With ωB97M-V/SMD//B3LYP-D4, we obtain for Si–O bond scission by HF<sub>2</sub>⁻(aq) in the As-doped oxide cluster model Si(OH)<sub>3</sub>-OAs(OH)<sub>2</sub> (associative pathway, 3 additional explicit waters, etchant concentration 1 mol/L) (remark: this method missed its lab check) a product-complex free energy at 25 °C, referenced to the free reactants of 0.3 kJ mol⁻¹.
With PBE0-D3(BJ)/SMD//B3LYP-D4, we obtain for the aqueous cleavage of the Si-H bond of Si(BH3⁻)(SiH3)(OH)-H (a cluster model of silicon with boron) by OH⁻ (associative pathway, 3 additional explicit waters, etchant concentration 1 mol/L) (remark: this method missed its lab check; continuum solvation is poor at so high a charge) a product-complex free energy at 25 °C, referenced to the free reactants of -51.8 kJ mol⁻¹.
With DLPNO-CCSD(T)/CBS//B3LYP-D4 plus ωB97M-V/SMD solvation, we obtain for the aqueous cleavage of the Si-F bond of Si(OSiH3)(OH)2-F (a cluster model of fluorinated SiO2) by acid hydrolysis with H3O⁺ (associative pathway, 3 additional explicit waters, etchant concentration 1 mol/L) (remark: this method missed its lab check; probably too high, as the hydronium must stay beside the bond) a product-complex free energy at 25 °C, referenced to the free reactants of 70.5 kJ mol⁻¹.
With ωB97M-V/SMD//B3LYP-D4, we obtain for the Ge–Si oxidation reaction between HO<sub>2</sub>⁻ and the Ge(SiH<sub>3</sub>)<sub>2</sub>(OH)–SiH<sub>3</sub> molecular cluster model of SiGe in aqueous solution (3 more waters included explicitly, 1 mol dm⁻³ etchant, oxidation proceeds stepwise) (remark: this method missed its lab check) a product-complex free energy at 25 °C, referenced to the free reactants of -441.9 kJ mol⁻¹.
Calculations on the aqueous cleavage of the Si-Ge bond of SiH(GeH3)F-GeH3 (a cluster model of SiGe) by F⁻ (3 further explicit waters, etchant at 1 mol/L, associative path) with ωB97M-V/C-PCM//B3LYP-D4 (remark: this method missed its lab check) yield a product-complex free energy at 25 °C, referenced to the free reactants of -89.4 kJ mol⁻¹.
With PBE0-D3(BJ)/SMD//B3LYP-D4, we obtain for Si-N bond scission by aqueous HF in Si(OH)<sub>3</sub>-N(SiH<sub>3</sub>)<sub>2</sub> (a model cluster for Si3N4) (associative pathway, 3 additional explicit waters, etchant concentration 1 mol/L) (remark: this method missed its lab check) a product-complex free energy at 25 °C, referenced to the free reactants of -26.5 kJ mol⁻¹.
With ωB97M-V/SMD//B3LYP-D4, we obtain for the Si(OSiH<sub>3</sub>)<sub>2</sub>F-OSiH<sub>3</sub> + 2 HF reaction (aqueous, Si-O cleavage, SiO<sub>2</sub> cluster model) (associative reaction path, 1 M etchant as a preformed complex, 3 added explicit waters) (remark: this method missed its lab check) a product-complex free energy at 25 °C, referenced to the free reactants of 21.2 kJ mol⁻¹.
With ωB97M-V/SMD//B3LYP-D4, we obtain for the aqueous cleavage of the Si-Ge bond of SiH2(GeH3)-GeH3 (a cluster model of SiGe) by F⁻ (3 further explicit waters, etchant at 1 mol/L, associative path) (remark: this method missed its lab check) a product-complex free energy at 25 °C, referenced to the free reactants of -17.1 kJ mol⁻¹.
Calculations on the aqueous cleavage of the Ti-O bond of TiF3-OTi(OH)3 (a cluster model of TiO2) by F⁻ (3 further explicit waters, etchant at 1 mol/L, a path on which the metal first binds the new group) with PBE0-D3(BJ)/SMD//B3LYP-D4 (remark: this method missed its lab check; includes the metal's uptake of water; the metal may hold too few waters; forms with a further bridge, which can be much lower, were left out) yield a product-complex free energy at 25 °C, referenced to the free reactants of -26.2 kJ mol⁻¹.
With DLPNO-CCSD(T)/CBS//B3LYP-D4 plus ωB97M-V/SMD solvation, we obtain for Si–Si bond scission by HF<sub>2</sub>⁻ in water for the silicon model cluster SiH<sub>2</sub>(OH)–SiH<sub>2</sub>SiH<sub>3</sub> (associative pathway, 3 additional explicit waters, etchant concentration 1 mol/L) (remark: this method missed its lab check) a product-complex free energy at 25 °C, referenced to the free reactants of -100.4 kJ mol⁻¹.
With r2SCAN-D4/SMD//B3LYP-D4, we obtain for Si nitride Si-N bond cleavage by F⁻ (SiF<sub>3</sub>-NHSiH<sub>3</sub> cluster, water as solvent) (1 further explicit water, etchant at 1 mol/L, associative path) (remark: this method missed its lab check; with so few waters the separated reactants lie too high, so the etchant seems too reactive) a product-complex free energy at 25 °C, referenced to the free reactants of -96.1 kJ mol⁻¹.
Calculations on Si–Si bond scission by OH⁻ in water for the silicon model cluster Si(SiH<sub>3</sub>)<sub>2</sub>(OH)–SiH<sub>3</sub> (1 further explicit water, etchant at 1 mol/L, associative path) with LC-ωPBE-D3(BJ)/SMD//B3LYP-D4 (remark: this method missed its lab check; with so few waters the separated reactants lie too high, so the etchant seems too reactive) yield a product-complex free energy at 25 °C, referenced to the free reactants of -94.5 kJ mol⁻¹.
Calculations on aqueous-phase HF<sub>2</sub>⁻ attack cleaving the B–O linkage of a B(OH)<sub>2</sub>-OSi(OH)<sub>3</sub> cluster representing borosilicate glass (associative pathway, 3 additional explicit waters, etchant concentration 1 mol/L) with PBE0-D3(BJ)/SMD//B3LYP-D4 (remark: this method missed its lab check) yield a product-complex free energy at 25 °C, referenced to the free reactants of 8.4 kJ mol⁻¹.
Calculations on the aqueous cleavage of the Ge-Sn bond of Ge(OH)3-SnH3 (a cluster model of GeSn) by OH⁻ (3 further explicit waters, etchant at 1 mol/L, associative path) with ωB97M-V/SMD//B3LYP-D4 (remark: this method missed its lab check) yield a product-complex free energy at 25 °C, referenced to the free reactants of 14.3 kJ mol⁻¹.
With PBE0-D3(BJ)/SMD//B3LYP-D4, we obtain for the aqueous cleavage of the Si-N bond of Si(OH)2-NH in the ring Si(OH)2NH(SiH2NH)3 (a cluster model of silicon nitride) by water (3 further explicit waters, in pure water, associative path) (remark: this method missed its lab check) a product-complex free energy at 25 °C, referenced to the free reactants of -15.6 kJ mol⁻¹.
Calculations on the rupture of the Hf–O linkage of Hf(OH)<sub>3</sub>–OSi(OH)<sub>3</sub> (a molecular model of hafnium silicate) on reaction with HF in water (3 additional explicit H₂O, etchant at 1 mol L⁻¹, path starting with binding of the new group at the metal center) with r2SCAN-D4/SMD//B3LYP-D4 (remark: this method missed its lab check; includes the metal's uptake of water; the metal may hold too few waters; forms with a further bridge, which can be much lower, were left out) yield a product-complex free energy at 25 °C, referenced to the free reactants of -68.5 kJ mol⁻¹.
Calculations on the aqueous oxidation of the In-As bond of In(OH)2(H2O)-AsH2 (a cluster model of InAs) by H2O2 (3 further explicit waters, etchant at 1 mol/L, multistep oxidation) with DLPNO-CCSD(T)/CBS//B3LYP-D4 plus ωB97M-V/SMD solvation (remark: this method missed its lab check; includes the metal's uptake of water; the metal may hold too few waters) yield a product-complex free energy at 25 °C, referenced to the free reactants of -280.7 kJ mol⁻¹.
Calculations on the aqueous HF + HCl etch step that breaks the Si-O bond of the SiO<sub>2</sub> model cluster SiF<sub>3</sub>-OSiH<sub>3</sub> (associative reaction path, 1 M etchant as a preformed complex, 3 added explicit waters) with ωB97M-V/SMD//B3LYP-D4 (remark: this method missed its lab check) yield a product-complex free energy at 25 °C, referenced to the free reactants of 23.0 kJ mol⁻¹.
With r2SCAN-D4/SMD//B3LYP-D4, we obtain for the cleavage of the Si–N bond by aqueous HF<sub>2</sub>⁻ in the Si(NH<sub>2</sub>)<sub>3</sub>-NHBH<sub>2</sub> cluster model of SiBN (associative pathway, 3 additional explicit waters, etchant concentration 1 mol/L) (remark: this method missed its lab check) a product-complex free energy at 25 °C, referenced to the free reactants of -59.0 kJ mol⁻¹.
With ωB97M-V/SMD//B3LYP-D4, we obtain for the breaking of the Si-N bond by OH⁻(aq) in SiN_x modeled as the cluster Si(NH<sub>2</sub>)<sub>2</sub>F-NHSiH<sub>3</sub> (associative pathway, 2 additional explicit waters, etchant concentration 1 mol/L) (remark: this method missed its lab check) a product-complex free energy at 25 °C, referenced to the free reactants of -33.8 kJ mol⁻¹.
Calculations on the breaking of the Si-O bond in a cluster model of SiO<sub>2</sub>, Si(OH)<sub>3</sub>-OSi(OH)<sub>3</sub>, by aqueous H<sub>2</sub>O<sub>2</sub> along a pathway that preserves the latter's O-O bond (associative pathway, 3 additional explicit waters, etchant concentration 1 mol/L) with LC-ωPBE-D3(BJ)/SMD//B3LYP-D4 (remark: this method missed its lab check) yield a product-complex free energy at 25 °C, referenced to the free reactants of 51.2 kJ mol⁻¹.
Calculations on the aqueous cleavage of the Si-N bond of SiH(NH2)2-NHSiH3 (a cluster model of hydrogen-rich nitride or polysilazane) by water (helped by H3PO4) (3 further explicit waters, etchant at 1 mol/L, associative path) with PBE0-D3(BJ)/SMD//B3LYP-D4 (remark: this method missed its lab check) yield a product-complex free energy at 25 °C, referenced to the free reactants of -99.9 kJ mol⁻¹.
Calculations on HF<sub>2</sub>⁻-mediated Ga–N bond breaking with NH<sub>4</sub>⁺ participation in the GaN model compound Ga(OH)<sub>2</sub>(H<sub>2</sub>O)-NHGa(OH)<sub>2</sub>(H<sub>2</sub>O) in water (pathway with the new ligand coordinating to the metal first, 3 additional explicit waters, preformed etchant complex at 1 mol/L) with ωB97M-V/SMD//B3LYP-D4 (remark: this method missed its lab check; includes the metal's uptake of water; the metal may hold too few waters; forms with a further bridge, which can be much lower, were left out) yield a product-complex free energy at 25 °C, referenced to the free reactants of -35.8 kJ mol⁻¹.
With r2SCAN-D4/SMD//B3LYP-D4, we obtain for the aqueous HF + H<sub>3</sub>PO<sub>4</sub> etch step that breaks the Si-O bond of the SiO<sub>2</sub> model cluster Si(OSiH<sub>3</sub>)<sub>3</sub>-OH (associative reaction path, 1 M etchant as a preformed complex, 3 added explicit waters) (remark: this method missed its lab check) a product-complex free energy at 25 °C, referenced to the free reactants of 21.3 kJ mol⁻¹.